DFT results

When Y4RhH12 [Im-3m] is calculated with r2SCAN, the volumetric mass density is 4.67 g/cm3, the crystal binding energy relative to isolated atoms is 3.41 eV atom⁻¹ and the DOS at EF is 0.232 per eV per atom.
When PdIBr [P41212] is calculated with r2SCAN, the bulk modulus B0 is 10 GPa.
We ran HSE06 on BaPdF4 [P4_2/mmc] and found that its calculated direct gap Eg^dir is 2.84 eV and its calculated band gap including spin-orbit coupling is 2.84 eV.
We ran r2SCAN on ThRu4As10P2 [C2/m] and found that its volume per atom is 18 Å^3/atom.